| Formula | System | Method | Remark | Log10 of the reaction probability per collision from the gas (300 °C, if the layer doesn't block it) |
|---|---|---|---|---|
| the reaction Ir(C2H4)2(Cp)* → Ir(C2H4)2* + (Cp)* on Ir(111) precovered with 1.9 (Cp) per nm² | 1.61 nm² cell | harmonic transition-state theory on rev-vdW-DF2 | this method missed its lab check on clean surfaces' barriers; the layer has a lower arrangement that the search missed; the path may rise further; any barrier to entering the layer is left out; only an estimate, as no saddle converged; may be too fast, as any rise to the separated fragments isn't counted | -5.0 |
| reaction MoCp2Cl2* → MoCpCl2* + (Cp)* on Mo(110) precovered with 3.4 C2H5 per nm² | 1.75 nm² cell | harmonic transition-state theory on optB88-vdW//rev-vdW-DF2 | the same calculation in rev-vdW-DF2 missed its lab check on clean surfaces' barriers; any barrier to entering the layer is left out; only an estimate, as no saddle converged; may be too fast, as any rise to the separated fragments isn't counted | 0.0 |
| dissociation of SiH$_{2}$I$_{2}$* into SiH$_{2}$I* and I* on the Si-terminated (112) surface of tetragonal MoSi$_{2}$ precovered with 5.6 I atoms/nm² | 1.24 nm² cell | harmonic transition-state theory on RPBE//rev-vdW-DF2 | the barrier may be far too high, as the path may not begin at the reactant's lowest pose; the surface itself rearranges; the layer rearranges into a higher form than its reference, and a lower one may exist; the search may have missed a lower arrangement of the layer | -28.7 |
| reaction SiH2I2* → SiH2I* + I* on Si-terminated PtSi(011) (axes b < a < c) precovered with 4.4 PF3 per nm² | 1.58 nm² cell | harmonic transition-state theory on rev-vdW-DF2 | this method missed its lab check on clean surfaces' barriers; the layer has a lower arrangement that the search missed; the surface itself rearranges; the layer rearranges into a higher form than its reference, and a lower one may exist; the search may have missed a lower arrangement of the layer; any barrier to entering the layer is left out | -5.9 |